- Ru on Si sites of the (101) twin boundary in the C54 polymorph of TiSi$_2$, 2.49 solute atoms per nm², with a the shortest axis and c the longest: DFT (r2SCAN) smallest distance between an ruthenium atom and any silicon atom 2.39 Å, smallest distance between an ruthenium atom and any titanium atom 2.60 Å, net Bader charge of the Ru solute atom -1.14 e, normal expansion relative to the clean grain boundary 0.08 Å